Calculated properties

When Bi2ZnO6 (P-31m) is calculated with r2SCAN, the rms displacement along one axis at 0 K (Bi) is 0.029 Å, the rms displacement along one axis at 0 K (Zn) is 0.048 Å and the rms displacement along one axis at 0 K (O) is 0.056 Å.

We ran r2SCAN on LaMnN2 (Pmmn) and found that its rms displacement along one axis at 0 K (La) is 0.032 Å, its rms displacement along one axis at 0 K (Mn) is 0.039 Å and its rms displacement along one axis at 0 K (N) is 0.058 Å.

When CuO3Y (Pnma) is calculated with r2SCAN, the rms displacement along one axis at 0 K (Y) is 0.035 Å, the rms displacement along one axis at 0 K (Cu) is 0.037 Å and the rms displacement along one axis at 0 K (O) is 0.054 Å.

We ran r2SCAN+rVV10 on Ba3LaScS6 (R-3c) and found that its rms displacement along one axis at 0 K (Ba) is 0.039 Å, its rms displacement along one axis at 0 K (La) is 0.036 Å, its rms displacement along one axis at 0 K (Sc) is 0.046 Å and its rms displacement along one axis at 0 K (S) is 0.054 Å.